- amorphous InGaZnO4 quenched at 3 K/ps, H on metal at an O vacancy holding two H (charge 0): HSE06 on r2SCAN geometries (remark: such values missed their lab check, which had only other elements; a learned potential made the glass; some sites include a lasting rearrangement of the glass) ²H quadrupole coupling e²qQ/h (C_Q), average magnitude over 16 sites 0.063 MHz, ²H C_Q magnitude (min. of 16 sites) 0.042 MHz, ²H quadrupole coupling e²qQ/h (C_Q), largest magnitude among 16 sites 0.086 MHz, standard deviation (1σ) of the magnitude of the ²H quadrupolar coupling constant C_Q over 16 sites 0.012 MHz, mean ²H abs(C_Q), 3 sites bonded to 1 In 0.056 MHz, ²H NQCC magnitude abs(C_Q), averaged over the 3 sites where it is bonded to 1 In and 1 Zn 0.062 MHz
- a-InZnO (In:Zn = 5:1), H on metal at an O vacancy holding two H (charge 0): HSE06 on r2SCAN geometries (remark: such values missed their lab check, which had only other elements; a learned potential made the glass; some sites aren't minima in HSE06; some sites include a lasting rearrangement of the glass) ²H quadrupole coupling e²qQ/h (C_Q), average magnitude over 16 sites 0.052 MHz, ²H C_Q magnitude (min. of 16 sites) 0.026 MHz, ²H quadrupole coupling e²qQ/h (C_Q), largest magnitude among 16 sites 0.076 MHz, standard deviation (1σ) of the magnitude of the ²H quadrupolar coupling constant C_Q over 16 sites 0.015 MHz, mean ²H abs(C_Q), 6 sites bonded to 2 In 0.066 MHz, mean ²H abs(C_Q), 3 sites bonded to 3 In 0.042 MHz
- amorphous phase of In-Ga-Zn-O with 1:3:2 cation stoichiometry, H on metal at an O vacancy holding one H (charge +1): LAK on r2SCAN geometries (remark: such values missed their lab check, which had only other elements; a learned potential made the glass; some sites include a lasting rearrangement of the glass) ²H quadrupole coupling e²qQ/h (C_Q), average magnitude over 24 sites 0.065 MHz, ²H C_Q magnitude (min. of 24 sites) 0.033 MHz, ²H quadrupole coupling e²qQ/h (C_Q), largest magnitude among 24 sites 0.093 MHz, standard deviation (1σ) of the magnitude of the ²H quadrupolar coupling constant C_Q over 24 sites 0.016 MHz, mean ²H abs(C_Q), 6 sites bonded to 2 Ga 0.073 MHz, ²H NQCC magnitude abs(C_Q), averaged over the 6 sites where it is bonded to 1 Ga and 1 Zn 0.079 MHz
- amorphous phase of In-Ga-Zn-O with 1:1:2 cation stoichiometry, hydroxyl's H at interstitial H (charge -1; with two electrons trapped on metals): LAK on r2SCAN geometries (remark: such values missed their lab check, which had only other elements; a learned potential made the glass; most sites may ionize in a larger cell; some sites aren't minima in HSE06; most sites include a lasting rearrangement of the glass; most sites are probably less stable than at charge +1) site-averaged ²H NMR quadrupolar coupling magnitude C_Q (12 sites whose oxygen is bonded to 1 indium and 2 zinc neighbours) 0.238 MHz, mean absolute value of C_Q(H-2) over the 4 sites where its O neighbour is bonded to 3 Zn 0.222 MHz
- amorphous phase of In-Ga-Zn-O with 3:2:1 cation stoichiometry, H on metal at an O vacancy holding one H (charge -1; with two electrons trapped on metals): HSE06 on r2SCAN geometries (remark: such values missed their lab check, which had only other elements; a learned potential made the glass; most sites may ionize in a larger cell; some sites include a lasting rearrangement of the glass; most sites are probably less stable than at charge +1) mean ²H abs(C_Q), 5 sites bonded to 1 In 0.059 MHz, mean ²H abs(C_Q), 5 sites bonded to 2 In 0.056 MHz, ²H NQCC magnitude abs(C_Q), averaged over the 4 sites where it is bonded to 1 In and 1 Ga 0.073 MHz
- a-InZnO (In:Zn = 1:2), hydroxyl's H at interstitial H (charge -1; with two electrons trapped on metals): r2SCAN meta-GGA (remark: such values missed their lab check, which had only other elements; a learned potential made the glass; most sites may ionize in a larger cell; most sites include a lasting rearrangement of the glass; most sites are probably less stable than at charge +1) ²H quadrupole coupling e²qQ/h (C_Q), average magnitude over 29 sites 0.247 MHz, ²H C_Q magnitude (min. of 29 sites) 0.140 MHz, ²H quadrupole coupling e²qQ/h (C_Q), largest magnitude among 29 sites 0.319 MHz, standard deviation (1σ) of the magnitude of the ²H quadrupolar coupling constant C_Q over 29 sites 0.047 MHz, site-averaged ²H NMR quadrupolar coupling magnitude C_Q (5 sites whose oxygen is bonded to 2 indium and 1 zinc neighbours) 0.207 MHz, site-averaged ²H NMR quadrupolar coupling magnitude C_Q (4 sites whose oxygen is bonded to 1 indium and 1 zinc neighbours) 0.261 MHz